First-principles data

When Ba2SrBN3 [P4/mmm] is calculated with r2SCAN meta-GGA, the Ba-site V_zz is 9.46 ×10²¹ V/m², the η of the EFG at Ba is 0.00, the modulus of the barium nuclear quadrupole coupling e²Qq/h is 54.0 MHz, the max. NQR freq. (Ba) is 27.0 MHz, the Sr-site V_zz is 9.81 ×10²¹ V/m² and the η of the EFG at Sr is 0.00. When Cs2Bi2ZnS5 [Pnma] is calculated with r2SCAN+rVV10, the formation enthalpy is -0.96 eV/atom.